Simulation summary

Cu₅PtCo₃ (Fmm2)
functional: EAM (force field)
transverse sound velocity vt of the polycrystalline aggregate: 2.313 km s⁻¹
Debye temperature from elastic wave velocities: 341.6 K

Ag₈Mg₄CaSr (P4/mmm)
functional: PET-OMat-S (machine-learned potential)
transverse sound velocity vt of the polycrystalline aggregate: 1.827 km s⁻¹
Debye temperature from elastic wave velocities: 219.8 K